Computed values

gaseous PdOCl, name: chlorooxopalladium | ωB97X-D3(BJ) | Pd-O distance: 1.755 Å | Pd-Cl distance: 2.237 Å | Cl-Pd-O angle: 180 degrees
gaseous PdO, name: palladium monoxide | ωB97X-D3(BJ) | Pd-O distance: 1.850 Å
gaseous Pd(OH)⁺, triplet, cation of: hydroxopalladium | ωB97X-D3(BJ) | Pd-O distance: 1.882 Å
gaseous PdOBr⁺, triplet, cation of: bromooxopalladium | ωB97X-D3(BJ) (remark: a ground state's spin is unsure) | Pd-O distance: 1.775 Å | Pd-Br distance: 2.487 Å | Br-Pd-O angle: 180 degrees
gaseous Pd(dmamp)2, dmamp: 1-dimethylamino-2-methyl-2-propoxo | PBE0-D3(BJ) | Pd-O distance (centre to ligand): 1.983 Å | Pd-N distance (centre to ligand): 2.053 Å | intrinsic atomic orbital charge on the central Pd: 0.74 e | Bader charge on the central Pd: 0.80 e